Computed values

1. rutile SnO2, Rh replacing Sn (Rh_Sn), charge 0, spin 1/2, about D2h symmetry, nucleus: Sn with 6 O at 2.05 to 2.10 Å, 3.7 Å from the atom with the most spin, mean of 4 alike: PBEsol on HSE06 geometries (remark: the isotropic part lacks core polarization) isotropic component of the tin-119 hyperfine tensor 44.0 MHz, A_dip(¹¹⁹Sn) (A∥ = A_iso + 2A_dip) 0.85 MHz